Heusler MnCo2Sb was studied in DFT (PBEsol) (remark: without LO-TO splitting), where its highest zone-center phonon frequency equals 240 cm-1.
Within r2SCAN meta-GGA, tantalum pentoxide (Ta2O5) in Pmmn (-1.5% uniaxial deformation along [010]) (remark: without LO-TO splitting) is found to have a highest zone-center phonon frequency of 1029 cm-1.
Pt3Co in C2/m (+3.6% (001) biaxial strain) was studied in MEAM (force field) (remark: without LO-TO splitting), where its highest zone-center phonon frequency equals 318 cm-1.
In3Al3P5As in P3m1 was studied in PET-OMAD-S (machine-learned potential) (remark: without LO-TO splitting), where its highest zone-center phonon frequency equals 432 cm-1.
Within HSE06 hybrid DFT, MgBeGeTe4 in I-4 (remark: without LO-TO splitting) is found to have a highest zone-center phonon frequency of 451 cm-1.
Within PET-MAD-S 1.6 (machine-learned potential), Ga4NAs2Sb in I-4 (remark: without LO-TO splitting) is found to have a highest zone-center phonon frequency of 504 cm-1.
Within PET-OMAD-S (machine-learned potential), Mo3Bi in Pm-3n (remark: without LO-TO splitting) is found to have a highest zone-center phonon frequency of 222 cm-1.
Within r2SCAN+D4, K3ClBr2 in P-3m1 (remark: without LO-TO splitting) is found to have a highest zone-center phonon frequency of 171 cm-1.